{"compound": "gas-phase dissociative ionization e⁻ + MnCp2 → MnCp + Cp⁺ + 2 e⁻", "method": "PBE0-D3(BJ)//ωB97X-D3(BJ)", "remark": "not checked against measurements; a ground state's spin is unsure", "thermochemical threshold at 0 K [eV]": 10.75}
{"compound": "the gas-phase dissociation GeF(OH) → GeF + OH", "method": "ωB97M-V//ωB97X-D3(BJ)", "remark": "not checked against measurements", "D_0 [eV]": 4.60}